At the HSE level, a pair made of a Mg atom occupying a Si lattice site and a C vacancy in 4H-silicon carbide (P63mc, No. 186) (4H polytype, charge +1, spin 1/2, on the hexagonal site of Si and the quasi-cubic site of C, about C1 symmetry, nucleus: C with 3 Si at 1.85 to 1.86 Å and 1 Mg at 2.21 Å, with the most spin) shows a principal ¹³C hyperfine value (smallest in size) of -3.58 MHz, a principal ¹³C hyperfine value (middle in size) of -3.64 MHz, a principal ¹³C hyperfine value (largest in size) of 148 MHz and a core-polarization part of the isotropic ¹³C hyperfine coupling of -58.0 MHz. At the RPBE//r2SCAN+rVV10 level, the etch step (*N)2SiF2 + HF(g) + NH3(g) → (*N)SiF3 + *NH + NH3(g) (HF breaking the Si-N back bond, with NH3 as the proton's relay; once the site has reacted with 1 HF) on amorphous Si3N4 surface with 4.3 F/nm² and 4.3 NH/nm² (Si center, neighbors before reaction F (1.58 Å), F (1.58 Å), N (1.72 Å) and N (1.74 Å), scission of the 1.72 Å bond, 1.16 nm² cell) (remark: not checked against measurements; one patch of a glass that a learned potential made; one site of one small amorphous model; the surface is metastable, as it has a lower form) shows a reaction energy (from the separated reactants to the separated products, at the best site found) of -1.26 eV. At the rev-vdW-DF2 level, an ordered monolayer of the phosphonic acid C11H23O3P (R-PO(OH)2 → RPO3H* + H*, R = undec-10-enyl, H* on a surface anion) on bare α-Al2O3(0001) (2.56 molecules per nm², 1 per cell) (remark: this kind of calculation missed its lab check; protons moved, so the layer isn't quite the equation's product; includes a rearrangement of the surface) shows a monolayer thickness (from the uncoated surface's top atom to the molecules', not counting H) of 9.8 Å. At the DFT-LDA level, Ca-doped m-HfO2 (P21/c), 3.12 cat% Ca, with 1.56% compensating O vacancies (on a (111) polar-phase template at +2% epitaxial strain, in its own energetically favored orientation, one Hf31CaO63 quasirandom configuration) (remark: not checked against measurements) shows an energy relative to the polar Pca21 film of -11.7 meV per formula unit. At the PBE0-D3(BJ)/SMD//B3LYP-D4 level, the SiHF2(GeH3) + H2O2 reaction yielding H2O + SiF2(OH)(GeH3) in water (purely implicit solvation in pure water, undissociated molecules at 1 M) (remark: checked against only a few measurements) shows a Gibbs energy of reaction at 25 °C of -445.5 kJ/mol. According to r2SCAN+rVV10, the half-OH, half-H terminated Si(100)-(2×1) surface (one of each per dimer, every OH on the same side of the row) with F in place of 1.7 OH per nm² (cell area 1.18 nm²) has a number of broken back bonds in the cell of 0.0. At the r2SCAN+rVV10//rev-vdW-DF2 level, CH3I adsorbed on Mo/N-terminated β-Mo2N(001) (remark: the same calculation in rev-vdW-DF2 missed its lab check on binding energies) shows a harmonic free energy of adsorption at 10 Pa (200 °C) of -0.13 eV, a harmonic free energy of adsorption at 10 Pa (300 °C) of 0.09 eV and a harmonic free energy of adsorption at 10 Pa (400 °C) of 0.30 eV. According to detailed balance with unit sticking on optB88-vdW//rev-vdW-DF2, CH3CH2CH3 on the Al/Sc-terminated (111) surface of Al3Sc (remark: the same calculation in rev-vdW-DF2 missed its lab check on binding energies) has a log10 of the desorption rate constant in s⁻¹ (200 °C) of 11.0, a log10 of the desorption rate constant in s⁻¹ (300 °C) of 11.6 and a log10 of the desorption rate constant in s⁻¹ (400 °C) of 12.1.